First-principles data

Task: estimate the r2SCAN+rVV10 result for an unsupported (101) slab of rutile GeO2 (space group P42/mnm) containing 6 cation layers (2×1 cell (46 Å²), 1 O on each side, each exchanged for 2 Cl) (remark: not checked against measurements).
Answer: mean cation–anion bond length in cation layer 1 (numbered from the higher-vacuum-level side) 1.874 Å, mean cation–anion bond length in cation layer 2 (numbered from the higher-vacuum-level side) 1.886 Å, mean cation–anion bond length in cation layer 3 (numbered from the higher-vacuum-level side) 1.888 Å, mean cation–anion bond length in cation layer 4 (numbered from the higher-vacuum-level side) 1.888 Å, mean cation–anion bond length in cation layer 5 (numbered from the higher-vacuum-level side) 1.888 Å and mean cation–anion bond length in cation layer 6 (numbered from the higher-vacuum-level side) 1.892 Å

Task: estimate the r2SCAN+rVV10 result for a free-standing brookite TiO2(210) slab with 4 cation layers (planes indexed using lattice constants 9.2, 5.4, 5.1 Å, after adsorption of 7 H2O on each face of the 73 Å² cell) (remark: not checked against measurements).
Answer: ⟨d_bond⟩ in cation layer 1 from the surface (both faces averaged) 1.943 Å and ⟨d_bond⟩ in cation layer 2 from the surface (both faces averaged) 1.944 Å

Q: What does r2SCAN+rVV10 give for a free-standing Hf0.5Zr0.5O2 slab (parent phase: non-polar orthorhombic Pbcn, orientation: (111), cation layers: 5) (2 O replaced (2 F for each) per 48 Å² surface cell per side, layer-by-layer Hf/Zr ordering, indices of the 4.9 × 5.7 × 5.2 Å bulk cell) (remark: not checked against measurements)?
A: The mean cation–anion bond length in cation layer 1 (numbered from the higher-vacuum-level side) is 2.050 Å, the mean cation–anion bond length in cation layer 2 (numbered from the higher-vacuum-level side) is 2.089 Å, the mean cation–anion bond length in cation layer 3 (numbered from the higher-vacuum-level side) is 2.088 Å, the mean cation–anion bond length in cation layer 4 (numbered from the higher-vacuum-level side) is 2.089 Å and the mean cation–anion bond length in cation layer 5 (numbered from the higher-vacuum-level side) is 2.050 Å.